First-principles data

r2SCAN run on cubic HfN (space group Fm-3m), Pd diffusion by exchange with a vacancy, on Hf's site, paired with a vacancy of Hf (remark: not checked against measurements; activation energies built on it missed their lab check) finished: 3D migration barrier = 3.13 eV, E_saddle,max (solute hops) − E_min (solute–vacancy pair) = 0.27 eV
RPBE run on diffusion of the pair of substitutional Zr and a vacancy on Al sites along the Σ3 (112)[1-10] symmetric tilt grain boundary in L12 Al3Sc (remark: not checked against measurements) finished: ΔE_m ([1-10]) = 2.52 eV, ΔE_m ([11-1]) = 2.46 eV, lowest activation energy for migration along the boundary minus that in the bulk = 1.44 eV, migration barrier in the easiest direction minus the bulk's, plus the segregation energy = -0.54 eV
r2SCAN run on α-quartz GeO2, migration of the Cl interstitial, path: the lowest for long-range travel along one line, charge -1 (remark: not checked against measurements) finished: migration energy ΔE_m = 0.15 eV
PBEsol on r²SCAN geometries run on cubic AlMo3 (space group Pm-3n), Ru diffusion by exchange with a vacancy, on Mo's site, paired with a vacancy of Mo (remark: not checked against measurements; an upper bound; activation energies built on it missed their lab check) finished: migration barrier E_m (∥ [001]) = 3.38 eV, E_m (3D), upper bound = 3.48 eV, E_saddle,max (solute hops) − E_min (solute–vacancy pair) = 3.17 eV
RPBE on r²SCAN geometries run on orthorhombic Mo2C (space group Pbcn), Nb diffusion by exchange with a vacancy, on Mo's site, paired with a vacancy of Mo, axes a < c < b (remark: not checked against measurements; activation energies built on it missed their lab check) finished: migration barrier E_m (∥ [100]) = 2.57 eV, E_m (3D), upper bound = 2.78 eV, E_saddle,max (solute hops) − E_min (solute–vacancy pair) = 2.23 eV
HSE06 run on InP, migration of the Ga interstitial, path: the lowest for long-range travel, charge +3 finished: migration energy ΔE_m = 1.46 eV
RPBE on r²SCAN geometries run on Ni2Si (space group Pnma), Nb migration by the interstitial mechanism, axes b < a < c (remark: not checked against measurements; the whole cell distorts, so it may depend on the cell's size) finished: migration barrier E_m (∥ [010]) = 1.57 eV, 3D migration barrier = 2.18 eV, transition-state solution energy of Nb, highest saddle, vs. elemental bulk Nb = 4.75 eV
optB86b-vdW on r²SCAN geometries run on tetragonal MoSi2 (space group I4/mmm), migration of the Fe interstitial (remark: not checked against measurements) finished: migration energy in the (001) plane = 2.54 eV, 3D migration barrier = 2.58 eV
RPBE on r²SCAN geometries run on hexagonal AlTi2N (space group P6_3/mmc), migration of the Rh interstitial (remark: not checked against measurements) finished: migration energy in the (001) plane = 0.26 eV, E_m (3D), upper bound = 7.82 eV, transition-state solution energy of Rh, highest saddle, vs. elemental bulk Rh = 0.98 eV
r2SCAN run on diffusion of the interstitial O along the coincidence interface of RuAl(110) with Ti-terminated TiN(111), matched at 13:21 surface cells, rotated by 11.3°, TiN strained by 1.7% and -1.2% (remark: this method missed its lab check; an idealized interface) finished: ΔE_m ([001]) = 1.79 eV, ΔE_m ([1-10]) = 1.82 eV, lowest activation energy for migration along the boundary minus that in the bulk = 0.19 eV, migration barrier in the easiest direction minus the bulk's, plus the segregation energy = -2.14 eV
r2SCAN run on diffusion of the pair of substitutional As and a vacancy on Si sites along the (131) twin boundary in C54 TiSi2, with a the shortest axis and c the longest (remark: not checked against measurements) finished: ΔE_m ([10-1]) = 1.69 eV, migration energy barrier for the in-plane direction perpendicular to [10-1] = 1.83 eV, lowest activation energy for migration along the boundary minus that in the bulk = 0.99 eV, migration barrier in the easiest direction minus the bulk's, plus the segregation energy = -0.31 eV
PBEsol run on diffusion of the pair of substitutional Ag and a vacancy on Si sites along the (211) twin boundary in C11b WSi2 (remark: not checked against measurements) finished: ΔE_m ([1-20]) = 2.08 eV, ΔE_m ([21-5]) = 2.08 eV, lowest activation energy for migration along the boundary minus that in the bulk = 1.34 eV
RPBE on r²SCAN geometries run on W2C (space group P-31m), Os migration by the interstitial mechanism (remark: not checked against measurements) finished: migration energy in the (001) plane = 0.49 eV, 3D migration barrier = 1.52 eV, transition-state solution energy of Os, highest saddle, vs. elemental bulk Os = 6.50 eV
optB86b-vdW on r²SCAN geometries run on cubic TaC (space group Fm-3m), migration of the Pd interstitial (remark: not checked against measurements) finished: 3D migration barrier = 2.37 eV, transition-state solution energy of Pd, highest saddle, vs. elemental bulk Pd = 10.74 eV, energy of the true interstitial relative to the lowest-energy configuration, in which it occupies a host site = 0.46 eV, direct interstitial hopping barrier (no intermediate substitutional configuration) = 1.91 eV
RPBE on r²SCAN geometries run on Ta5N6 (space group P63/mcm), Mo migration by the interstitial mechanism (remark: not checked against measurements; a lower path may be missing; may be a little too low, as the path may rely on the cell's periodic images) finished: migration energy in the (001) plane = 3.72 eV, E_m (3D), upper bound = 6.19 eV, transition-state solution energy of Mo, highest saddle, vs. elemental bulk Mo = 6.62 eV
PBEsol on r²SCAN geometries run on hexagonal Pd2Si (space group P-62m), Os diffusion by exchange with a vacancy, on Pd's site, paired with a vacancy of Pd (remark: not checked against measurements; activation energies built on it missed their lab check) finished: migration barrier E_m (∥ [001]) = 1.60 eV, E_m (3D), upper bound = 2.08 eV, E_saddle,max (solute hops) − E_min (solute–vacancy pair) = 1.60 eV
PBEsol run on in-plane migration of the substitutional Cl plus Al-site vacancy pair along the Σ3 (112)[1-10] symmetric tilt boundary of RhAl with the CsCl structure (remark: not checked against measurements) finished: ΔE_m ([1-10]) = 2.76 eV, ΔE_m ([11-1]) = 3.41 eV, lowest activation energy for migration along the boundary minus that in the bulk = 0.61 eV, migration barrier in the easiest direction minus the bulk's, plus the segregation energy = -0.53 eV
r2SCAN run on diffusion of the pair of substitutional W and a vacancy on Ni sites in bulk MnP-type NiSi (remark: not checked against measurements) finished: activation barrier for migration = 2.20 eV
PBEsol on r²SCAN geometries run on cubic ZrC (space group Fm-3m), Sb diffusion by exchange with a vacancy, on C's site, paired with a vacancy of C (remark: not checked against measurements; activation energies built on it missed their lab check) finished: 3D migration barrier = 3.38 eV, E_saddle,max (solute hops) − E_min (solute–vacancy pair) = 2.94 eV
PBEsol run on rutile SnO2, V_Sn-mediated Zr_Sn diffusion, path: the lowest for long-range travel, charge -4 (remark: not checked against measurements) finished: migration energy ΔE_m = 3.20 eV, volume of migration, defined as +∂E_m/∂p = -2.8 Å^3, strain derivative of the migration barrier for biaxial strain in the (001) plane (tensile positive) = 10 meV/%, lowest (signed) strain coefficient of the migration energy among orientations, under uniaxial tension along [100] = -78 meV/%, highest change in migration barrier per unit tensile strain over all orientations, uniaxial stress along [100] = 82 meV/%
PBEsol on r²SCAN geometries run on hexagonal AlTi2C (space group P6_3/mmc), Zr diffusion by exchange with a vacancy, on Al's site, paired with a vacancy of Al (remark: not checked against measurements; an upper bound; activation energies built on it missed their lab check) finished: migration energy in the (001) plane = 0.89 eV, E_saddle,max (solute hops) − E_min (solute–vacancy pair) = 0.53 eV
r2SCAN run on zinc-blende GaSb (space group F-43m), B migration by the vacancy mechanism, path: the lowest for long-range travel, on Ga's site, paired with a vacancy of Ga, charge -3 (remark: not checked against measurements) finished: migration energy ΔE_m = 2.59 eV, volume of migration, defined as +∂E_m/∂p = 0.9 Å^3, strain derivative of the migration barrier for biaxial strain in the (001) plane (tensile positive), minimum over orientations = -57 meV/%, highest slope of migration energy vs. tensile biaxial strain in the (001) plane among hop orientations = 46 meV/%, lowest (signed) strain coefficient of the migration energy among orientations, under uniaxial tension along [110] = -35 meV/%, highest change in migration barrier per unit tensile strain over all orientations, uniaxial stress along [110] = 74 meV/%
optB86b-vdW on r²SCAN geometries run on IrAl (space group Pm-3m), Li migration by the vacancy mechanism, on Al's site, paired with a vacancy of Al (remark: not checked against measurements; an upper bound; activation energies built on it missed their lab check) finished: 3D migration barrier = 2.39 eV, E_saddle,max (solute hops) − E_min (solute–vacancy pair) = 2.09 eV
optB86b-vdW on r²SCAN geometries run on tetragonal IrO2 (space group P4_2/mnm), migration of the In interstitial (remark: not checked against measurements; a structure wasn't relaxed in its final electronic state; too small to resolve in some methods) finished: migration barrier E_m (∥ [001]) = 0.01 eV, 3D migration barrier = 1.28 eV